First-principles data

According to DFT (PBE), a sheet of S1 Se1 Sn1 (remark: doubtful) has an ionization energy of 6.29 eV.
At the DFT (PBEsol) level, a sheet of ordered Hf0.5Zr0.5Se2 shows an ionization energy of 5.49 eV.
At the DFT (PBE) level, a sheet of ordered Mo0.25W0.75S0.5Se1.5 (biaxially strained in plane by -1.5%) (remark: doubtful) shows an ionization energy of 5.06 eV.
According to DFT (PBEsol), a sheet of ordered GeS0.5Se0.5 has an ionization energy of 4.38 eV.
According to DFT (PBEsol), a sheet of Mo2SSe3 (remark: doubtful) has an ionization energy of 5.65 eV.
According to HSE06@PBE, a sheet of ordered In0.75Ga0.25Te (biaxially strained in plane by +3%) has an ionization energy of 5.57 eV.
According to DFT (PBE), a sheet of Pt1 S4 Sn1 (with the lattice vectors of SnPtSe4) has an ionization energy of 6.30 eV.
According to PW91, a sheet of HfSSe has an ionization energy of 5.71 eV.
At the DFT (PBEsol) level, a sheet of WMoSe4 (+1% biaxial strain in its plane) shows an ionization energy of 5.30 eV.
According to PW91+SOC, a sheet of Zn2PBr (remark: doubtful) has an ionization energy of 4.25 eV.
According to DFT-LDA, a sheet of Pb1 S1 Se1 Sn1 (remark: doubtful: the k-points may have missed a band edge, or a crossing of bands) has an ionization energy of 3.95 eV.
At the DFT (PBEsol) level, a sheet of As2 Se3 (uniaxial ε = -0.8% along the shortest lattice translation) shows an ionization energy of 5.19 eV.
According to HSEsol, a sheet of WMoS4 (+1.5% biaxial strain in its plane) has an ionization energy of 6.26 eV.
According to DFT (PBE), a sheet of Co1 Nb1 S4 (uniaxial ε = +0.5% along the shortest lattice translation) has an ionization energy of 5.29 eV.
According to r2SCAN meta-GGA, a sheet of CdZnCl4 has an ionization energy of 8.29 eV.
According to revPBE+D3(BJ), a sheet of Cl2 Zn1 has an ionization energy of 7.72 eV.
At the DFT (PBEsol) level, a sheet of In1 Sb3 Te6 (remark: doubtful) shows an ionization energy of 4.92 eV.
According to DFT (PBEsol), a sheet of B1 N1 has an ionization energy of 5.89 eV.
At the DFT-LDA level, a sheet of NbReS3Se (remark: doubtful) shows an ionization energy of 5.95 eV.
According to DFT-LDA, a sheet of As1 Mn2 P1 S6 (remark: doubtful) has an ionization energy of 5.15 eV.
At the LDA+SOC level, a sheet of As2 Te3 (biaxially strained in plane by +0.8%) shows an ionization energy of 5.00 eV.
According to HSE06 hybrid DFT, a sheet of O2 Pb1 Sn1 (remark: doubtful) has an ionization energy of 5.54 eV.
According to DFT (PBE), a sheet of In1 Te1 has an ionization energy of 5.42 eV.
At the HSE06@PBE level, a sheet of ordered WSe1.5S0.5 (biaxially strained in plane by +2%) shows an ionization energy of 5.45 eV.